1. rock-salt BeO: RPA@r²SCAN E<sub>form</sub> -2.6 eV atom⁻¹; vs experimental value: BeO (bromellite, P63mc): formation enthalpy = -598.7 kJ/mol (298 K)